tungstenite (S₂W) (P6₃/mmc, hexagonal), at a pressure of 0.5 GPa by GFN1-xTB (tight binding) => ΔH relative to R3m 1.55 meV per atom